r2SCAN meta-GGA run on Cu substituting for W at the (112)[1-10] symmetric tilt grain boundary in C11b WSi2, most stable site, one solute atom per 0.82 nm² finished: distance from the Cu solute to the nearest Si atom = 2.44 angstrom, distance from the Cu solute to the nearest W atom = 2.98 angstrom, QTAIM charge of the Cu solute = -0.04 e, Voronoi volume VV of solute Cu = 14.1 Å3